Computed values

Within r²SCAN, substitutional S on the Si sublattice at the Σ5 (310)/[001] STGB in fluorite CoSi2 (solute at its minimum-energy site, area per solute 0.89 nm²) is found to have a d_min(S-Co) at the S solute of 2.16 angstrom, a d_min(S-Si) at the S solute of 2.30 angstrom, a net Bader charge of the S solute of -1.23 e and a Voronoi cell volume of the S solute of 15.5 Å^3.